Calculated properties

[GGA-PBE] Ga₄Ni₅Nb (space group P6₃/mmc, no. 194), compare: mixture: DFT-PBE energy gap E_g = 0.00 eV
[GGA-PBE] Sn₂Rh (space group I4/mcm, no. 140), compare: structure: DFT-PBE energy gap E_g = 0.00 eV; vs experimental value: band gap = 0 eV (C16, a metal, no gap)
[GGA-PBE] D03 Ni₃Sb, compare: mixture: DFT-PBE energy gap E_g = 0.00 eV